1. a-In–Ga–Zn–O with cation ratio In:Ga:Zn = 3:2:1, O atom (bonded to 4 In at 2.09 to 2.33 Å), undefected host, quenched structure no. 8: r2SCAN with semicore states (remark: such values missed their lab check; a learned potential made the glass) quadrupole coupling C_Q of ¹⁷O 3.26 MHz
2. amorphous In-Zn oxide (In:Zn = 1:2), O atom (bonded to 2 In and 2 Zn; 2.48 Å from the defect) at interstitial H (charge -1; as a hydroxyl; nearest metals Zn at 2.2 Å, In at 2.5 Å, Zn at 2.5 Å, Zn at 2.6 Å and Zn at 2.7 Å): DFT (r2SCAN) (remark: such values missed their lab check; a learned potential made the glass; it may ionize in a larger cell; metals trap two of the electrons, and in HSE06 such forms are almost never as stable as charge +1; includes a lasting rearrangement of the glass) quadrupole coupling C_Q of ¹⁷O 2.97 MHz, field-gradient asymmetry η 0.37